r2SCAN gives Nb3Cu2Tl2 (P4/nmm, tetragonal) a shear modulus of 22 GPa and a Young modulus of 60 GPa. r2SCAN predicts that CaCdHf2O6 (R-3) has a shear modulus of 57 GPa and a Young modulus of 151 GPa.